Computed values

- alpha-cristobalite SiO2(101) with 4.9 surface hydroxyls per nm² present as single silanols, reaction O-H* + Ru(tmm)(CO)3 → O-Ru(CO)3(tmm·H)* (Ru(tmm)(CO)3 = tricarbonyl(trimethylenemethane)ruthenium), in-plane cell area 1.63 nm²: rev-vdW-DF2//r²SCAN+rVV10 (remark: r2SCAN+rVV10 missed its lab check on barriers; the saddle may be that of another motion) activation barrier (from the adsorbed state) 1.10 eV, transition-state energy (relative to the separated reactants) 0.60 eV
- bare Cu(111), reaction Ru(chd)(CO)3 → Ru(chd)(CO)2* + CO* (Ru(chd)(CO)3 = tricarbonyl(1,3-cyclohexadiene)ruthenium) at a full inhibitor layer of butanethiol (bound by BuSH → C4H9S* + ½ H2; 6.1 per nm²), less one molecule per cell,, 1.48 nm² cell: r²SCAN+rVV10 reacting Ru-C distance at the transition state 2.64 Å, reacting Ru-Cu distance at the transition state 2.81 Å, reacting C-Cu distance at the transition state 1.87 Å
- amorphous Al2O3 with 7.2 OH per nm², reaction O-H* + InMe3 → O-InMe2* + CH4 (InMe3 = trimethylindium) at a full inhibitor layer of aniline (bound by aniline + OH* → C6H6N* + H2O; 4.5 per nm²), 1.11 nm² cell, gas at 10 Pa: transition-state theory on r²SCAN+rVV10 (remark: not checked against measurements; one patch of a glass that a learned potential made; the slab has a lower form; with estimated vibrations) log10 of the net rate per site in s⁻¹, ignoring competing reactions (150 °C) -14.1, log10 of the net rate per site in s⁻¹, ignoring competing reactions (250 °C) -12.1, log10 of the net rate per site in s⁻¹, ignoring competing reactions (350 °C) -10.6
- bare (110) face of molybdenum, reaction [C4H9O3P]H* + MoF6 → [C4H9O3P]MoF5* + HF at a full inhibitor layer of butylphosphonic acid (bound by BuPO3H2 → PC4H10O3* + ½ H2; 5.9 per nm²), less one molecule per cell,, at a gas pressure of 10 Pa, in a 1.54 nm² simulation cell: transition-state theory on r²SCAN+rVV10 (remark: not checked against measurements; each molecule is taken to wait as the bound ion; from a constrained structure, not a true saddle; the adsorbed precursor is ionized, so this holds only at about one per cell; the reference layer relaxed to a lower form; the top may be a constrained point on the way into the layer; with estimated vibrations) Arrhenius activation energy of the reaction from the adsorbed state (400 °C) 1.13 eV, log10 of the prefactor of the reaction from the adsorbed state in s⁻¹ (400 °C) 12.2, log10 of the rate constant of the reaction from the adsorbed state in s⁻¹ (400 °C) 3.7